Crystal	Space group	Theory	Remark	Result
MoRhPt	I4mm	r2SCAN meta-GGA	-	formation energy -0.28 eV/atom
CaRh$_2$PdC	P4/mmm	r2SCAN meta-GGA	-	mean Bader charge (Ca) 1.34 e; mean Bader charge (Rh) -0.18 e; mean Bader charge (Pd) -0.20 e; mean Bader charge (C) -0.79 e
Zr$_3$CN$_2$	Immm	r2SCAN meta-GGA	-	mean Bader basin volume (Zr) 11.4 Å³; mean Bader basin volume (C) 14.2 Å³; mean Bader basin volume (N) 13.0 Å³
LiAgIn$_2$I$_4$	P2/m	r2SCAN+rVV10	-	field gradient Vzz (Li) 0.008 ×10²¹ V/m²; field gradient's asymmetry (Li) 0.50; quadrupole coupling size (Li) 0.0077 MHz; highest NQR line (Li) 0.004 MHz; field gradient Vzz (Ag) 0.66 ×10²¹ V/m²; field gradient's asymmetry (Ag) 0.15
CoSb2O3Br2	P-1	r2SCAN+U+rVV10 shifted to the HSE06 gap	-	refractive index at long wavelengths 2.18; electronic permittivity 4.76; refractive index at 589 nm 2.28; birefringence at long wavelengths 0.227; birefringence at 589 nm 0.290; Abbe number 16
Ba$_3$BiO$_3$Cl$_3$	Pnma	r2SCAN+rVV10	-	field gradient Vzz (Bi) -63.4 ×10²¹ V/m²; field gradient's asymmetry (Bi) 0.18; quadrupole coupling size (Bi) 647 MHz; highest NQR line (Bi) 108 MHz
FrSrAs	P4/nmm	r2SCAN+rVV10	-	nearest neighbours (Sr–As) 3.12 Å; nearest neighbours (Fr–As) 3.67 Å
CaY$_2$GaO	P4/mmm	r2SCAN meta-GGA	-	field gradient Vzz (Ca) -2.40 ×10²¹ V/m²; field gradient's asymmetry (Ca) 0.00; quadrupole coupling size (Ca) 2.37 MHz; highest NQR line (Ca) 0.507 MHz; field gradient Vzz (Y) -5.65 ×10²¹ V/m²; field gradient's asymmetry (Y) 0.80
LaUBe26	F432	r2SCAN meta-GGA	-	volume 9.8 Å³/atom
BaMg$_2$In	Cmcm	r2SCAN meta-GGA	metallic, and in good metals electrons carry most of the heat	bulk over shear modulus 1.65; longitudinal sound speed 3.73 km/s; transverse sound speed 2.16 km/s; mean sound speed 2.39 km/s; Debye temperature 224 K; minimum lattice thermal conductivity 0.44 W/(m K)
Pr3BiO7	Cmcm	r2SCAN meta-GGA	-	electron mass (along b) 0.66 m_e; electron mass (along a) 0.74 m_e; electron mass (along c) 0.81 m_e
Ag2MgSnTe4	I-4	r2SCAN+rVV10	-	field gradient Vzz (Te) 44.2 ×10²¹ V/m²; field gradient's asymmetry (Te) 0.08